{"formula": "AgMg2InS4", "sg": "Cm", "case": "(010) surface", "xc": "r²SCAN+rVV10", "surface energy [J/m2]": 0.62}
{"formula": "Gd₄SiS₃", "sg": "I4/mmm, #139", "case": "(100) facet", "xc": "r²SCAN", "surface energy [J/m2]": 0.74}
{"formula": "SmPtSi (samarium platinum silicide)", "sg": "I4₁md, #109", "case": "(110) facet", "xc": "r²SCAN", "surface energy [J/m2]": 1.36}
{"formula": "AlAsO3", "sg": "Pnma", "case": "(201) surface", "xc": "r²SCAN", "remark": "perhaps lowered by a distortion", "surface energy [J/m2]": 0.36}
{"formula": "Na₂MgSnTe₄ (sodium magnesium tin telluride)", "sg": "I-42m, #121", "case": "(100) facet", "xc": "r²SCAN+rVV10", "surface energy [J/m2]": 0.26}
{"formula": "ordered BeTe₀.₆Se₀.₄", "sg": "C2, #5", "case": "(101) facet", "xc": "r²SCAN+rVV10", "surface energy [J/m2]": 0.60}
{"formula": "Y3AlSe6", "sg": "Cmc21", "case": "(021) surface", "xc": "r²SCAN+rVV10", "surface energy [J/m2]": 0.67}
{"formula": "intermetallic BaRhPb", "sg": "Pnma, #62", "case": "(010) facet", "xc": "r²SCAN+rVV10", "surface energy [J/m2]": 0.80}